Relaxed structures from a DFT study of an adlayer of CuCp on Al/Cu-terminated θ-CuAl2(101)

They can include metastable forms and reference structures, such as a clean host or a free molecule. Learned potentials proposed many of the starting structures, and made any amorphous part.

A slab (Al64C45Cu41H45), relaxed in rev-vdW-DF2 with the first 40 atoms held:
195
Lattice="14.366 0 0 -5.9777 13.0633 0 0 0 25" pbc="T T F"
Al 4.841 0.175 6
Al 9.481 1.808 6
Al -0.245 3.441 6
Al 4.395 5.074 6
Al 9.035 6.707 6
Al -0.691 8.339 6
Al 3.949 9.972 6
Al 8.589 11.605 6
Cu 0.677 1.055 6.348
Cu 5.317 2.688 6.348
Cu 9.958 4.321 6.348
Cu 0.232 5.954 6.348
Cu 4.872 7.587 6.348
Cu 9.512 9.22 6.348
Cu -0.214 10.852 6.348
Cu 4.426 12.485 6.348
Al 12.49 0.901 6.696
Al 2.764 2.534 6.696
Al 7.404 4.167 6.696
Al -2.322 5.8 6.696
Al 2.318 7.433 6.696
Al 6.958 9.066 6.696
Al -2.768 10.699 6.696
Al 1.872 12.332 6.696
Al 7.045 1.556 7.896
Al 11.685 3.189 7.896
Al 1.959 4.822 7.896
Al 6.599 6.455 7.896
Al -3.127 8.088 7.896
Al 1.513 9.721 7.896
Al 6.153 11.353 7.896
Al -3.573 12.986 7.896
Cu 4.492 1.402 8.244
Cu 9.132 3.035 8.244
Cu -0.594 4.668 8.244
Cu 4.046 6.301 8.244
Cu 8.686 7.934 8.244
Cu -1.04 9.567 8.244
Cu 3.6 11.2 8.244
Cu 8.24 12.833 8.244
Al 10.044 0.644 8.589
Al 0.303 2.287 8.593
Al 4.885 3.912 8.567
Al 9.582 5.532 8.595
Al -0.116 7.179 8.554
Al 4.557 8.8 8.618
Al 9.077 10.431 8.61
Al -0.562 12.062 8.62
Al 7.321 4.108 9.664
Al -2.337 5.792 9.726
Al 2.317 7.376 9.701
Al -2.83 10.689 9.687
Al 12.489 0.899 9.772
Al 2.732 2.481 9.779
Al 1.904 12.255 9.791
Al 6.964 8.977 10.006
Cu 8.237 1.753 10.144
Cu 7.828 6.582 10.144
Cu -1.877 8.251 10.054
Cu 3.652 0.084 10.191
Cu -1.412 3.376 10.203
Cu 3.168 4.999 10.169
Cu 2.776 9.879 10.176
Cu 7.353 11.552 10.18
Al 10.457 3.212 10.315
Al 5.639 1.568 10.468
Al 0.588 4.821 10.51
Al 5.319 6.432 10.507
Al 9.905 8.095 10.483
Al 0.205 9.678 10.509
Al 4.84 11.329 10.47
Al -4.929 12.991 10.551
Al 9.982 0.621 11.487
Al 9.544 5.554 11.612
Al 4.555 8.784 11.618
Al 9.08 10.432 11.641
Al 0.211 2.217 11.776
Al 4.787 3.903 11.759
Al -0.289 7.163 11.757
Al -0.729 11.918 11.843
Cu 7.306 0.288 11.94
Cu 6.995 5.129 11.939
Cu 2.303 3.629 12.049
Cu -2.757 6.947 11.976
Cu 1.935 8.445 11.959
Cu -3.238 11.805 12.044
Cu 12.005 2.044 12.107
Al -2.338 9.515 12.094
Cu 6.477 10.276 12.17
Al 2.799 1.247 12.35
Al 7.235 2.704 12.289
Al 12.169 4.626 12.261
Al 2.178 6.052 12.309
Al 6.503 12.713 12.333
Al 1.933 10.983 12.375
Cu 9.645 3.186 12.55
H 7.621 7.542 12.977
Cu 10.044 8.464 13.044
Cu 3.722 7.559 13.521
H 4.054 11.334 13.547
Cu 6.07 3.96 13.942
Cu -1.741 8.121 13.938
Cu -1.707 10.79 14.046
Cu 1.578 2.552 14.109
C 7.777 7.676 14.061
C 3.085 11.324 14.075
Cu 0.268 12.484 14.071
H 8.721 0.499 14.232
Al 5.981 8.865 14.215
C 11.942 2.731 14.282
H 12.659 1.931 14.423
C 12.264 4.143 14.383
H 1.022 8.76 14.364
Cu 6.514 11.321 14.383
C 10.539 2.604 14.512
H 8.662 9.753 14.46
H -1.087 4.512 14.552
C 8.717 8.677 14.637
H 10.026 1.664 14.688
C 11.056 4.831 14.697
H 7.408 5.567 14.734
H 5.204 6.026 14.715
H -3.493 12.285 14.656
C 2.58 12.574 14.653
H 4.574 0.805 14.814
C 10.004 3.9 14.751
H 10.945 5.906 14.806
H 0.24 6.234 14.771
C 7.893 6.529 14.914
C 0.16 8.455 14.949
H 8.979 4.104 15.041
H 3.087 9.268 14.982
H 6.735 1.549 15.144
C 2.836 10.322 15.088
H 13.871 0.681 15.228
C -0.262 7.118 15.161
C 4.677 6.823 15.252
H 2.635 5.962 15.435
C -2.677 12.119 15.364
C -1.457 12.941 15.402
H 4.583 3.143 15.59
C 7.369 12.892 15.643
C 3.356 6.717 15.738
C -0.717 9.329 15.673
C 6.723 2.453 15.751
H -0.492 2.67 15.81
C 5.622 3.4 15.826
C 9.199 8.139 15.841
H 11.215 0.537 15.868
C 0.571 2.837 15.943
H -0.491 10.364 15.947
H 9.034 11.431 15.891
C 2.051 12.294 15.912
C 8.711 6.822 15.998
C -1.389 7.152 16.049
C 5.357 7.88 16.032
C 7.981 11.666 16
C 5.972 12.81 15.973
H 1.402 0.735 16.104
C 1.559 1.806 16.164
C 2.198 10.893 16.169
H 6.4 7.738 16.346
H -1.92 6.287 16.439
C -1.661 8.494 16.358
C 1.116 4.053 16.468
H 0.597 5.007 16.517
C 6.965 10.803 16.498
C 5.723 11.528 16.496
H 9.803 8.683 16.565
C -2.828 11.537 16.634
H 1.681 13.034 16.613
C 7.677 2.811 16.709
C -0.961 12.84 16.742
C 2.663 2.409 16.816
H 8.932 6.148 16.823
C 3.194 7.642 16.808
H 4.759 11.156 16.827
H 8.625 2.307 16.894
C 5.961 4.318 16.884
H 7.126 9.81 16.909
H -3.64 10.882 16.944
C 2.385 3.777 17.001
C 4.388 8.324 16.994
H -2.437 8.85 17.027
H 5.846 0.348 17.146
H 3.556 1.885 17.144
H 1.841 10.375 17.057
H 5.336 5.139 17.229
C 7.198 3.956 17.406
H 2.273 7.788 17.371
H 3.047 4.496 17.478
C -1.762 11.957 17.463
H 4.574 9.076 17.76
H 7.717 4.462 18.22
H -1.605 11.655 18.497

A slab (Al64C45Cu41H45), relaxed in rev-vdW-DF2 with the first 40 atoms held:
195
Lattice="14.366 0 0 -5.9777 13.0633 0 0 0 25" pbc="T T F"
Al 4.841 0.175 6
Al 9.481 1.808 6
Al -0.245 3.441 6
Al 4.395 5.074 6
Al 9.035 6.707 6
Al -0.691 8.339 6
Al 3.949 9.972 6
Al 8.589 11.605 6
Cu 0.677 1.055 6.348
Cu 5.317 2.688 6.348
Cu 9.958 4.321 6.348
Cu 0.232 5.954 6.348
Cu 4.872 7.587 6.348
Cu 9.512 9.22 6.348
Cu -0.214 10.852 6.348
Cu 4.426 12.485 6.348
Al 12.49 0.901 6.696
Al 2.764 2.534 6.696
Al 7.404 4.167 6.696
Al -2.322 5.8 6.696
Al 2.318 7.433 6.696
Al 6.958 9.066 6.696
Al -2.768 10.699 6.696
Al 1.872 12.332 6.696
Al 7.045 1.556 7.896
Al 11.685 3.189 7.896
Al 1.959 4.822 7.896
Al 6.599 6.455 7.896
Al -3.127 8.088 7.896
Al 1.513 9.721 7.896
Al 6.153 11.353 7.896
Al -3.573 12.986 7.896
Cu 4.492 1.402 8.244
Cu 9.132 3.035 8.244
Cu -0.594 4.668 8.244
Cu 4.046 6.301 8.244
Cu 8.686 7.934 8.244
Cu -1.04 9.567 8.244
Cu 3.6 11.2 8.244
Cu 8.24 12.833 8.244
Al 10.032 0.633 8.605
Al 0.32 2.292 8.584
Al 4.914 3.909 8.584
Al 9.584 5.528 8.591
Al -0.104 7.188 8.568
Al 4.555 8.807 8.629
Al 9.084 10.44 8.585
Al -0.592 12.072 8.583
Al 12.493 0.894 9.705
Al 7.352 4.085 9.678
Al -2.338 5.787 9.685
Al -2.825 10.685 9.726
Al 2.747 2.485 9.761
Al 2.335 7.401 9.755
Al 1.852 12.228 9.832
Al 6.971 8.973 9.983
Cu 8.219 1.675 10.107
Cu -1.862 8.303 10.107
Cu 7.347 11.547 10.149
Cu 3.659 0.087 10.195
Cu -1.414 3.403 10.179
Cu 3.2 5.005 10.16
Cu 7.862 6.575 10.159
Cu 2.798 9.908 10.227
Al 10.407 3.185 10.365
Al 9.932 8.095 10.354
Al 0.65 4.789 10.491
Al 5.32 6.462 10.486
Al 0.251 9.775 10.471
Al 4.817 11.392 10.508
Al -4.926 12.993 10.529
Al 5.691 1.551 10.565
Al -0.168 7.137 11.537
Al 9.063 10.422 11.608
Al 9.93 0.676 11.683
Al 0.266 2.238 11.691
Al 4.849 3.879 11.743
Al 9.55 5.532 11.743
Al 4.568 8.776 11.659
Cu 6.965 5.173 11.906
Cu -2.746 6.926 11.897
Al -0.74 11.973 11.898
Cu 7.364 0.304 12.046
Cu 12.087 2.006 11.967
Cu 2.353 3.644 12.021
Cu 1.964 8.475 12.044
Cu -3.271 11.828 12.049
Cu 6.513 10.283 12.132
Al -2.67 9.456 12.204
Al 2.81 1.266 12.337
Al 7.694 2.833 12.278
Al -2.068 4.664 12.277
Al 6.549 12.732 12.288
Al 2.301 6.068 12.352
Al 2.029 11.027 12.563
Cu 10.068 3.278 12.774
Cu 9.702 8.127 12.783
H 7.553 7.398 13.035
Cu -0.16 9.537 12.964
Cu 3.775 7.608 13.651
H -1.253 7.498 13.828
H 4.277 10.725 13.768
Cu 6.213 3.947 13.852
H 12.775 2.309 14.064
Cu 1.67 2.682 14.112
C 7.798 7.588 14.097
Cu -1.923 10.887 14.102
Cu 0.265 12.223 14.144
Al 6.125 8.956 14.175
C 12.167 3.195 14.262
H 8.726 9.68 14.301
C 3.419 11.16 14.282
Cu 6.817 11.385 14.299
C -1.66 4.524 14.432
H -0.593 4.752 14.372
H 10.058 0.216 14.508
C -0.872 8.239 14.545
H 4.685 0.942 14.585
C 8.733 8.634 14.601
H 0.218 0.598 14.701
H -3.481 12.595 14.72
C 10.834 3.19 14.789
H 2.15 9.381 14.837
C 3.363 12.502 14.759
H 6.729 1.719 14.907
H 7.41 5.544 14.947
C 2.341 10.447 14.898
H 10.253 2.295 15.013
C 11.718 5.283 15.133
H 5.273 6.196 15.053
C 7.875 6.525 15.053
H -2.908 9.058 15.069
H 1.05 7.304 15.163
C 4.589 0.118 15.3
C 10.6 4.481 15.34
C -1.843 9.024 15.323
C 8 12.952 15.263
H 4.462 3.129 15.448
H -2.55 6.327 15.426
C 0.181 7.892 15.443
C -2.63 12.391 15.376
H 12.02 0.977 15.549
C 6.678 2.644 15.479
C 4.795 7.088 15.462
H -4.966 11.245 15.572
C 2.262 12.626 15.614
C 12.619 0.086 15.7
H -0.289 2.664 15.729
C 5.476 3.419 15.731
C 1.604 11.359 15.695
C 8.426 11.689 15.737
H 9.678 4.773 15.823
H 2.738 6.35 15.794
C 0.745 2.953 15.907
C 9.169 8.214 15.869
C 3.477 7.132 15.954
C 5.524 8.237 16.04
C 8.653 6.93 16.133
H 7.969 0.455 16.169
H 0.537 5.189 16.171
C 1.114 4.282 16.347
C 7.658 3.061 16.418
H 6.558 8.095 16.385
H 0.81 11.079 16.387
C 7.329 11.083 16.423
C 6.235 12.005 16.412
H 1.676 0.971 16.463
C 1.726 2.053 16.473
H 8.666 2.661 16.51
C 5.126 0.141 16.617
H 9.759 8.813 16.561
C -1.344 9.115 16.631
C -0.111 8.431 16.697
C -2.764 11.967 16.719
C 5.774 4.284 16.826
C 3.362 8.25 16.834
H 6.011 0.688 16.933
C 4.578 8.903 16.893
H 7.359 10.128 16.938
H 5.254 11.853 16.853
H 8.83 6.356 17.04
C 2.262 4.176 17.134
H -3.585 11.38 17.127
C 2.646 2.815 17.206
C 7.091 4.051 17.243
H 5.077 4.985 17.28
H 2.463 8.55 17.361
H -1.822 9.626 17.464
H 4.793 9.78 17.5
C -1.663 12.433 17.456
H 2.776 5 17.626
H 0.489 8.332 17.6
H 3.508 2.42 17.739
H 7.595 4.557 18.065
H -1.476 12.238 18.512

A slab (Al64C50Cu42H50), relaxed in rev-vdW-DF2 with the first 40 atoms held:
206
Lattice="14.366 0 0 -5.9777 13.0633 0 0 0 25" pbc="T T F"
Al 4.841 0.175 6
Al 9.481 1.808 6
Al -0.245 3.441 6
Al 4.395 5.074 6
Al 9.035 6.707 6
Al -0.691 8.339 6
Al 3.949 9.972 6
Al 8.589 11.605 6
Cu 0.677 1.055 6.348
Cu 5.317 2.688 6.348
Cu 9.958 4.321 6.348
Cu 0.232 5.954 6.348
Cu 4.872 7.587 6.348
Cu 9.512 9.22 6.348
Cu -0.214 10.852 6.348
Cu 4.426 12.485 6.348
Al 12.49 0.901 6.696
Al 2.764 2.534 6.696
Al 7.404 4.167 6.696
Al -2.322 5.8 6.696
Al 2.318 7.433 6.696
Al 6.958 9.066 6.696
Al -2.768 10.699 6.696
Al 1.872 12.332 6.696
Al 7.045 1.556 7.896
Al 11.685 3.189 7.896
Al 1.959 4.822 7.896
Al 6.599 6.455 7.896
Al -3.127 8.088 7.896
Al 1.513 9.721 7.896
Al 6.153 11.353 7.896
Al -3.573 12.986 7.896
Cu 4.492 1.402 8.244
Cu 9.132 3.035 8.244
Cu -0.594 4.668 8.244
Cu 4.046 6.301 8.244
Cu 8.686 7.934 8.244
Cu -1.04 9.567 8.244
Cu 3.6 11.2 8.244
Cu 8.24 12.833 8.244
Al 10.023 0.639 8.633
Al 0.305 2.265 8.608
Al 4.942 3.902 8.599
Al 9.624 5.551 8.615
Al -0.159 7.177 8.62
Al 4.547 8.79 8.586
Al 9.154 10.427 8.604
Al -0.581 12.079 8.582
Al 7.369 4.191 9.701
Al 2.309 7.39 9.731
Al -2.8 10.708 9.726
Al 1.832 12.273 9.748
Al 12.48 0.849 9.808
Al 2.737 2.479 9.782
Al -2.327 5.725 9.818
Al 6.956 9.008 9.786
Cu 3.64 0.117 10.147
Cu 3.164 4.966 10.098
Cu 2.791 9.862 10.075
Cu 7.389 11.492 10.101
Cu 8.242 1.751 10.213
Cu -1.447 3.336 10.179
Cu 7.851 6.644 10.16
Cu -1.932 8.272 10.201
Al 10.427 3.091 10.368
Al 5.3 6.436 10.401
Al 0.286 9.637 10.36
Al -4.872 12.95 10.444
Al 5.636 1.604 10.542
Al 0.604 4.785 10.534
Al 4.86 11.313 10.513
Al 9.846 8.169 10.608
Al 4.486 8.778 11.62
Al -0.646 11.939 11.574
Al 10.019 0.545 11.659
Al 0.248 2.207 11.666
Al 9.475 5.419 11.65
Al -0.144 7.178 11.651
Al 4.755 3.983 11.873
Al 9.029 10.519 11.929
Cu 7.384 0.289 11.992
Cu -2.758 6.855 12.032
Cu 2.002 8.535 12.05
Cu 2.292 3.625 12.059
Cu 6.925 5.351 12.064
Cu 6.546 10.146 12.056
Cu -3.168 11.871 12.064
Cu 12.094 1.938 12.189
Al 7.382 2.999 12.19
Al 2.333 6.125 12.225
Al -2.555 9.557 12.246
Al 2.219 11.039 12.184
Al 12.01 4.419 12.322
Al 6.692 12.639 12.293
Al 2.932 1.281 12.392
Al 7.081 7.781 12.411
Cu 9.919 3.022 12.795
Cu 0.024 9.786 12.815
Cu 4.818 6.501 12.893
Cu -5.17 13.017 13.003
H 5.617 0.773 13.951
C 6.651 1.107 14.026
Cu 7.67 11.346 14.147
C 7.048 2.48 14.179
Cu 3.205 5.01 14.196
H 10.387 7.29 14.204
C -2.972 7.708 14.185
C 7.78 0.288 14.266
C -1.762 6.979 14.306
H 4.676 8.311 14.344
C -2.658 9.104 14.331
Cu 2.196 9.896 14.279
H 0.252 1.634 14.394
Cu 11.907 3.292 14.42
H -1.679 5.901 14.361
H 8.912 9.133 14.386
C 8.47 2.463 14.497
H 6.365 3.27 14.495
Cu 6.649 6.2 14.513
H 1.768 12.28 14.457
Cu -3.139 12.828 14.495
C 8.893 1.127 14.552
H 4.093 2.725 14.644
H 2.316 7.364 14.648
C -0.71 7.883 14.575
C -1.23 9.192 14.581
H -3.372 9.87 14.635
H 1.433 3.232 14.713
H 6.239 9.348 14.668
H 9.89 0.789 14.826
H 8.854 5.143 14.81
H 0.314 7.605 14.807
C 0.375 0.691 14.938
H 9.014 3.304 14.915
C 4.548 7.372 14.892
H -0.856 11.959 14.936
H 12.535 0.283 15.02
H -0.73 10.056 15.022
C 3.164 6.946 15.197
C 8.413 9.642 15.212
C 13.519 0.025 15.422
C 3.586 3.312 15.411
C 6.976 9.67 15.397
C 2.152 3.503 15.483
C 8.23 5.528 15.622
C -1.537 12.324 15.712
H -0.611 4.958 15.907
C 1.329 0.614 16.016
H 3.963 9.331 16.02
H 2.264 1.175 16.1
H 5.364 1.286 16.113
C -1.464 4.303 16.072
C 5.302 7.133 16.098
H 9.328 7.456 16.063
C 3.209 10.111 16.087
C 11.537 4.7 16.224
H 11.143 5.71 16.172
C 12.973 2.898 16.292
H 7.073 3.706 16.339
H 6.312 7.482 16.321
H 4.479 11.943 16.273
H -0.482 2.318 16.354
C 8.698 6.649 16.418
C 1.82 9.886 16.444
C 3.506 11.472 16.415
C 4.795 0.441 16.483
C 10.78 3.547 16.537
C 8.993 9.841 16.497
H -2.454 10.399 16.489
C 11.652 2.429 16.552
C 7.492 4.682 16.551
C 3.13 6.57 16.55
H 1.355 8.909 16.581
C 4.092 3.496 16.733
H -4.312 9.867 16.726
C -2.163 11.426 16.672
H 11.376 1.408 16.805
H 9.721 3.542 16.784
C 1.833 3.778 16.837
C 6.727 9.87 16.773
C 7.765 12.746 16.766
H 5.135 3.431 17.029
C 1.32 11.101 16.976
C 2.358 12.057 16.966
H 2.241 6.262 17.092
C 4.431 6.628 17.074
C -5.277 13.06 17.11
H 0.842 3.972 17.236
H 5.746 9.954 17.237
H 8.238 0.026 17.302
C 7.963 9.959 17.437
H 0.314 11.259 17.358
H 7.022 12.328 17.438
C 3.017 3.757 17.59
C 8.223 6.515 17.71
C 4.332 0.292 17.78
C 7.478 5.301 17.793
C -2.246 12.068 17.898
H 4.722 6.354 18.086
H -4.817 12.895 18.081
H 8.385 7.221 18.522
H 8.099 10.142 18.503
H 4.414 1.033 18.573
H 3.092 3.962 18.658
H 6.975 4.922 18.683
H -2.693 11.654 18.801

A slab (Al64C50Cu42H50), relaxed in rev-vdW-DF2 with the first 40 atoms held:
206
Lattice="14.366 0 0 -5.9777 13.0633 0 0 0 25" pbc="T T F"
Al 4.841 0.175 6
Al 9.481 1.808 6
Al -0.245 3.441 6
Al 4.395 5.074 6
Al 9.035 6.707 6
Al -0.691 8.339 6
Al 3.949 9.972 6
Al 8.589 11.605 6
Cu 0.677 1.055 6.348
Cu 5.317 2.688 6.348
Cu 9.958 4.321 6.348
Cu 0.232 5.954 6.348
Cu 4.872 7.587 6.348
Cu 9.512 9.22 6.348
Cu -0.214 10.852 6.348
Cu 4.426 12.485 6.348
Al 12.49 0.901 6.696
Al 2.764 2.534 6.696
Al 7.404 4.167 6.696
Al -2.322 5.8 6.696
Al 2.318 7.433 6.696
Al 6.958 9.066 6.696
Al -2.768 10.699 6.696
Al 1.872 12.332 6.696
Al 7.045 1.556 7.896
Al 11.685 3.189 7.896
Al 1.959 4.822 7.896
Al 6.599 6.455 7.896
Al -3.127 8.088 7.896
Al 1.513 9.721 7.896
Al 6.153 11.353 7.896
Al -3.573 12.986 7.896
Cu 4.492 1.402 8.244
Cu 9.132 3.035 8.244
Cu -0.594 4.668 8.244
Cu 4.046 6.301 8.244
Cu 8.686 7.934 8.244
Cu -1.04 9.567 8.244
Cu 3.6 11.2 8.244
Cu 8.24 12.833 8.244
Al 10.013 0.639 8.626
Al 0.309 2.266 8.601
Al 4.95 3.905 8.596
Al 9.628 5.549 8.594
Al -0.157 7.171 8.626
Al 4.505 8.797 8.602
Al 9.146 10.436 8.597
Al -0.546 12.08 8.594
Al 7.375 4.187 9.701
Al -2.796 10.716 9.704
Al 12.47 0.853 9.786
Al 2.743 2.494 9.757
Al -2.332 5.722 9.806
Al 2.299 7.386 9.784
Al 6.939 9.026 9.758
Al 1.86 12.256 9.806
Cu 3.654 0.111 10.13
Cu 3.181 4.971 10.104
Cu 7.849 6.644 10.128
Cu 7.378 11.501 10.104
Cu 8.236 1.746 10.209
Cu -1.436 3.338 10.158
Cu -1.934 8.276 10.208
Cu 2.76 9.871 10.156
Al 10.437 3.079 10.362
Al 5.31 6.438 10.401
Al 0.266 9.615 10.363
Al -4.861 12.966 10.402
Al 5.648 1.612 10.545
Al 0.635 4.788 10.527
Al 9.845 8.143 10.548
Al 4.832 11.318 10.526
Al 10.017 0.571 11.647
Al 0.275 2.237 11.627
Al 9.502 5.404 11.593
Al -0.15 7.11 11.646
Al 4.472 8.77 11.628
Al -0.668 11.936 11.595
Al 4.797 3.984 11.875
Al 8.996 10.511 11.881
Cu 7.401 0.298 12.014
Cu -2.766 6.824 12.01
Cu 12.089 1.958 12.144
Cu 2.333 3.633 12.068
Cu 6.985 5.363 12.052
Cu 1.924 8.496 12.142
Cu 6.53 10.164 12.069
Cu -3.185 11.89 12.056
Al 7.411 3.003 12.197
Al -2.749 9.532 12.202
Al 2.962 1.292 12.315
Al 12.094 4.423 12.313
Al 2.414 6.101 12.282
Al 7.165 7.824 12.316
Al 1.943 10.964 12.312
Al 6.608 12.63 12.284
Cu 9.953 3.094 12.8
Cu -0.203 9.639 12.804
Cu 4.937 6.497 12.881
Cu -5.235 13.026 12.88
H 5.715 0.765 13.992
H 9.982 7.22 14.014
C 6.722 1.174 14.061
C -3.388 7.655 14.067
C 7.018 2.569 14.219
Cu 3.522 4.923 14.195
C -3.13 9.06 14.219
Cu 7.723 11.449 14.193
C 7.92 0.443 14.259
H 1.108 2.111 14.325
C -2.169 6.96 14.262
H 5.292 8.639 14.326
H 13.129 1.07 14.359
Cu 11.929 3.326 14.435
H -2.074 5.89 14.405
H 2.948 7.598 14.367
Cu 1.778 9.869 14.434
H 2.004 12.436 14.412
C 8.439 2.661 14.511
H 6.282 3.324 14.499
Cu 6.941 6.477 14.464
C -1.711 9.191 14.51
H -3.886 9.793 14.505
Cu -3.228 13.007 14.464
C 8.966 1.357 14.554
C -1.148 7.902 14.553
C 13.97 0.52 14.781
H 9.986 1.094 14.826
C 0.936 1.16 14.816
H 3.403 2.593 14.803
C 3.789 7.049 14.791
H -0.123 7.666 14.827
C 5.122 7.687 14.817
H 7.599 9.119 14.804
H 8.923 3.552 14.894
H 9.105 5.381 14.86
H -1.251 10.094 14.895
H -1.058 11.922 14.862
H 5.213 10.415 15.142
H 1.014 3.881 15.15
C 3.199 3.394 15.523
C 7.395 9.922 15.522
C 8.468 5.798 15.648
C -1.701 12.331 15.65
C 6.039 10.345 15.845
C 1.843 3.813 15.851
C 3.662 6.345 16.033
H 3.46 11.647 16.04
C 7.862 12.872 16.019
C 1.531 0.81 16.07
H 5.423 1.158 16.128
H -0.737 5.09 16.051
C 5.722 7.342 16.071
H 9.616 7.693 16.104
C -1.515 4.338 16.163
C 2.686 10.891 16.159
H -0.34 2.447 16.318
C -1.304 2.935 16.288
C 11.457 4.587 16.328
H 10.972 5.557 16.348
H 3.866 9.001 16.305
C 2.901 9.487 16.28
H -2.939 10.537 16.336
C 1.293 11.136 16.34
H 7.235 4.01 16.355
H 2.744 5.902 16.404
H 0.805 12.104 16.366
H 6.942 12.431 16.387
C 4.778 0.356 16.473
H 2.417 1.262 16.513
C 11.795 2.319 16.496
C 10.814 3.343 16.543
C 8.975 6.893 16.459
H 6.61 7.795 16.51
C 1.637 8.869 16.5
C 7.736 4.945 16.588
C 0.654 9.89 16.557
C -2.438 11.47 16.579
H 11.623 1.258 16.667
H 1.47 7.808 16.673
H 9.76 3.211 16.767
C 3.927 3.426 16.779
C 4.831 6.509 16.776
H -0.398 9.757 16.786
C 8.121 9.957 16.779
C -5.339 13.035 16.767
H 4.974 3.163 16.906
H 9.167 9.691 16.909
C 1.784 4.089 17.212
C 5.978 10.627 17.205
H 5.102 10.981 17.746
C 4.336 0.185 17.773
C 3.069 3.836 17.783
H 0.908 4.44 17.756
C 7.775 5.531 17.841
H 5.012 6.093 17.763
C 8.539 6.733 17.762
C 7.261 10.373 17.78
C -2.407 12.046 17.837
H -5.161 12.616 17.753
H 4.526 0.861 18.604
H 8.734 7.416 18.587
H 7.286 5.147 18.735
H -2.901 11.655 18.726
H 3.329 3.971 18.832
H 7.52 10.511 18.829
